Simulation summary

## NdNaO<sub>2</sub> in I4<sub>1</sub>/amd
HSEsol results
remark: not the ground state
theoretical band gap: 3.71 eV

## LiCuO in I4/mmm
PBEsol results
theoretical band gap: 1.24 eV